First-principles data

We ran r²SCAN on BaHSeTeY (#47) and found that its average volume per atom is 29 Å3/atom.
We ran LDA on the Cd4MgS3Te2 (100) surface (#119) (8.6 Å slab) and found that its E_vac − E_VBM is 5.7 eV.
When GeHfRu (#9) is calculated with r²SCAN+SOC, the average DOS within approximately ±0.4 eV of the Fermi level is 0.347 states/eV per atom.
When Au4InSn2 (#55) is calculated with r²SCAN, the lattice parameter along the a axis is 7.356 Å, the cell parameter along the b axis is 10.38 Å, the c is 4.159 Å, the density is 11.93 g cm⁻³, the mean nearest-neighbor separation is 2.754 Å and the closest atom–atom distance is 2.695 Å.